Computed values

DFT-PBE predicts that triclinic Li₂BiAsF₁₂ (P-1, #2) has a maximum distance from As to its first-shell neighbors of 1.769 Å. DFT-PBEsol gives La2GaAl2As (Imm2) (+0.8% biaxial strain in the (001) plane) a maximum distance from As to its first-shell neighbors of 2.524 Å and an ε⊥ (normal to the (001) plane) of -0.495 %. DFT-PBE predicts that orthorhombic ordered In₀.₅Al₀.₅As₀.₅Sb₀.₅ (Pmm2, #25) has a maximum distance from As to its first-shell neighbors of 2.687 Å. DFT-r2SCAN gives monoclinic MgVAsO₆ (Cm, #8) (at 4.5 GPa) a maximum distance from As to its first-shell neighbors of 1.931 Å and a relative change in volume ΔV/V0 of -15.27 %. DFT-PBE predicts that monoclinic ordered In₀.₅Ga₀.₅As (Cm, #8) (uniaxial [100] strain of +1.2%) has a maximum distance from As to its first-shell neighbors of 2.704 Å and an average strain perpendicular to the loading direction of -0.293 %. DFT-PBEsol gives LiLaVAs2 (Pmmm) (+2.4% biaxial strain in the (100) plane) a maximum distance from As to its first-shell neighbors of 3.214 Å and an ε⊥ (normal to the (100) plane) of -1.582 %. DFT-PBE predicts that monoclinic In₈N₇As (Cm, #8) (+1% (100) biaxial strain) has a maximum distance from As to its first-shell neighbors of 2.592 Å and an ε⊥ (normal to the (100) plane) of -0.743 %. DFT-r2SCAN predicts that InGaAl2AsSb3 (Pm) (-2% uniaxial strain along [010]) has a maximum distance from As to its first-shell neighbors of 2.543 Å and an average strain perpendicular to the loading direction of 0.452 %. DFT-PBEsol gives orthorhombic GaAl₂AsSb₂ (Imm2, #44) (at 4.5 GPa) a maximum distance from As to its first-shell neighbors of 2.452 Å and a relative change in volume ΔV/V0 of -6.483 %. DFT-PBE predicts that orthorhombic In₂GaAs₃ (Imm2, #44) has a maximum distance from As to its first-shell neighbors of 2.671 Å. DFT-PBEsol predicts that orthorhombic GaAlNAs (Pmm2, #25) (uniaxial [001] strain of -3%) has a maximum distance from As to its first-shell neighbors of 2.376 Å and an average strain perpendicular to the loading direction of 1.132 %. DFT-PBEsol gives Ba3B2As4 (P212121) (-1% biaxial strain in the (010) plane) a maximum distance from As to its first-shell neighbors of 1.875 Å and an ε⊥ (normal to the (010) plane) of 0.752 %.